RbLiCl2 (space group P4/nmm), (100) surface, 9.4 Å film by r²SCAN+rVV10 → calculated E_gap 5.70 eV